DFT results

transition-state theory on r2SCAN+rVV10 gives the reaction O-H* + Ru(EtCp)2 → O-Ru(EtCp)* + EtCpH (Ru(EtCp)2 = bis(ethylcyclopentadienyl)ruthenium) at a full inhibitor layer of butylphosphonic acid (bound by BuPO3H2 + OH* → PC4H10O3* + H2O; 3.3 per nm²) on amorphous HfO2 with 6.7 OH per nm² (1.19 nm² cell, gas at 10 Pa) (remark: not checked against measurements; one patch of a glass that a learned potential made; with estimated vibrations) a log10 of the net rate per site in s⁻¹, ignoring competing reactions (150 °C) of -35.9, a log10 of the net rate per site in s⁻¹, ignoring competing reactions (250 °C) of -29.4 and a log10 of the net rate per site in s⁻¹, ignoring competing reactions (350 °C) of -24.9.
transition-state theory on optB88-vdW//r2SCAN+rVV10 gives the reaction O-H* + Ru(dmpd)2 → O-Ru(dmpd)* + Hdmpd (Ru(dmpd)2 = bis(2,4-dimethylpentadienyl)ruthenium) on a-Ta2O5 (4.7 OH/nm²) (1.27 nm² slab cell, gas phase at 10 Pa) (remark: r2SCAN+rVV10 missed its lab check on sticking probabilities; a higher saddle may lie on the way; an upper limit; one patch of a glass that a learned potential made; the slab has a lower form) a log10 of the net rate per site in s⁻¹, ignoring competing reactions (150 °C) of 3.6, a log10 of the net rate per site in s⁻¹, ignoring competing reactions (250 °C) of 4.1, a log10 of the net rate per site in s⁻¹, ignoring competing reactions (350 °C) of 4.1 and a log10 of the net rate per site in s⁻¹, ignoring competing reactions (450 °C) of 4.0.
transition-state theory on ωB97M-V//r2SCAN+rVV10 predicts that the reaction [C4H12NSi]* + Ru(dmbd)(CO)3 → [C4H12NSi]Ru(dmbd)(CO)2* + CO (Ru(dmbd)(CO)3 = tricarbonyl(2,3-dimethylbutadiene)ruthenium) at a full inhibitor layer of bis(dimethylamino)dimethylsilane (bound by SiMe2(NMe2)2 + H* → SiC4H12N* + C2H7N; 2.1 per nm²) on amorphous SiO2 with 4.1 OH per nm² (1.45 nm² cell, gas at 10 Pa) (remark: not checked against measurements; an unconfirmed saddle; one patch of a glass that a learned potential made; the slab has a lower form; with estimated vibrations) has a log10 of the net rate per site in s⁻¹, ignoring competing reactions (150 °C) of -17.5, a log10 of the net rate per site in s⁻¹, ignoring competing reactions (250 °C) of -14.9 and a log10 of the net rate per site in s⁻¹, ignoring competing reactions (350 °C) of -13.0.
transition-state theory on optB88-vdW//r2SCAN+rVV10 predicts that the reaction [C5H7O2]* + HfCp2Cl2 → Cl* + [C5H7O2]Hf(C5H5)2Cl* (HfCp2Cl2 = dichlorobis(cyclopentadienyl)hafnium) at a full inhibitor layer of acetylacetone (enol) (bound by Hacac → C5H7O2* + ½ H2; 2.7 per nm²) on clean (111) surface of copper (1.48 nm² slab cell, gas phase at 10 Pa) (remark: not checked against measurements; a higher saddle may lie on the way; a product has no bond to the surface, and might desorb; an unconfirmed saddle; the product can fall back, so it assumes a further step that takes 1 s; with estimated vibrations) has a log10 of the net rate per site in s⁻¹, ignoring competing reactions (150 °C) of -0.4, a log10 of the net rate per site in s⁻¹, ignoring competing reactions (250 °C) of -0.6 and a log10 of the net rate per site in s⁻¹, ignoring competing reactions (350 °C) of -1.3.